According to r2SCAN+D4, cadmium selenide (CdSe) (P3_221, #154) (with the lattice vectors of HgSe) (remark: doubtful: the cell may not be fully relaxed) has a calculated VBM–CBM gap of 0.5 eV. When unstrained CdSe (α, P63mc) is measured, the band gap is 1.74 eV (298 K). At the HSE06 level, Si3Ge2Sn (P3m1, #156) (uniaxial strain ε = +0.75% along [1-100]) shows a calculated VBM–CBM gap of 0.2 eV.